Simulation summary

| crystal | space group | method | remark | result |
|---|---|---|---|---|
| sulvanite Cu3S4V | P-43m | DFT (r2SCAN) | signs depend on the cell's orientation | purely electronic Pockels coefficient r41 0.32 pm/V |
| BiF7Ge | P21 | DFT (r2SCAN) | - | static dielectric constant 11.2 |